At the DFT-r2SCAN level, Au on Ga's site in β-Ga2O3 (space group C2/m) (octahedral Ga site, neutral) shows an Au self-force constant along the softest principal axis of 15.9 eV/Å², an on-site IFC of Au (intermediate axis) of 36.4 eV/Å² and a maximum principal value of the onsite force-constant tensor Φ_ii of the gold atom of 38.2 eV/Å².